DFT results

Crystal	Space group	Case	lab value	Theory	Onset of strong absorption (10 per μm) [eV]	Reflectance at 589 nm [%]	Refractive index at 589 nm	Extinction coefficient at 589 nm	Refractive index at 193 nm	Extinction coefficient at 193 nm
boron monoselenide	Fmm2	-	-	rev-vdW-DF2	3.304	24.67	2.974	0.000	2.259	2.536
Bi₂InO₄F	C2/m	(001) plane strained biaxially by -0.8%	-	DFT-HSE06	4.421	15.85	2.323	0.000	2.443	1.431
K₄NaLiB₂P₄	Cm	at a pressure of 2 GPa	-	r²SCANh	3.115	17.48	2.437	0.000	1.935	1.179
Pb3MoO6	C2/m	-2% biaxial strain in the (001) plane	-	DFT-HSE06	3.137	21.21	2.708	0.001	2.000	1.400
Al₃GaO₄	C2	+2% biaxial strain in (001), no Poisson relaxation	-	DFT-PBEsol	2.609	17.45	2.435	0.000	2.100	0.965
NaBaP	F-43m	-	-	WC	1.876	30.67	3.350	0.638	0.977	1.403
Ti₃Pd₃GeSi₂	Imm2	-	-	DFT-r2SCAN	1.651	61.50	5.727	3.774	1.651	2.810
CuAu-ordered copper indium sulfide	-	(001) plane strained biaxially by -0.8%	unstrained CuInS2 (chalcopyrite, I-42d): refractive index 2.6	DFT-HSE06	2.934	19.95	2.603	0.161	2.425	1.380